Simulation summary

orthorhombic NaLaHg2Ti4O12 [Imm2] by r2SCANh -> formation energy from the elements -2.75 eV per atom
rhombohedral titanium [R-3m] by r2SCAN+D4 -> formation energy from the elements 0.06 eV per atom
tetragonal lead ferrotantalate [I4mm] by r2SCAN+U -> formation energy from the elements -2.10 eV per atom
In2SnSe3 [P-3m1] by r2SCAN+rVV10 -> formation energy from the elements -0.50 eV per atom
ReAsS [Pmn21] by r2SCAN+rVV10 -> formation energy from the elements -0.34 eV per atom
orthorhombic ZnSi2B12 [Pnma] by r²SCAN -> formation energy from the elements -0.03 eV per atom
tetragonal AlWOF5 [I4/m] by r2SCAN+U -> formation energy from the elements -3.11 eV per atom
triclinic Li2Mn2OF6 [P-1] by r2SCAN+U -> formation energy from the elements -2.81 eV per atom
trigonal YbMg2Nb6O11 [P-3m1] by r²SCAN -> formation energy from the elements -2.69 eV per atom
trigonal Pd2SnS6 [P-3m1] by r2SCAN+rVV10 -> formation energy from the elements -0.32 eV per atom
rhombohedral ordered Sb2Te0.5Se2.5 [R3m] by r2SCAN+rVV10 -> formation energy from the elements -0.25 eV per atom
ScAl3O6 [R3] by r²SCAN -> formation energy from the elements -3.39 eV per atom
K2Na2CaP14 [R-3] by HSE -> formation energy from the elements -0.40 eV per atom
rhombohedral zinc carbodiimide [R-3m] by r²SCAN -> formation energy from the elements -0.10 eV per atom
rhombohedral Al3Ge2As3 [R3m] by r²SCAN -> formation energy from the elements -0.43 eV per atom
Al2O3 [R3m] by HSE -> formation energy from the elements -3.05 eV per atom; vs observed: Al2O3 (corundum, R-3c): formation enthalpy -1675.7 kJ/mol (single crystal, 298.15 K, combustion calorimetry)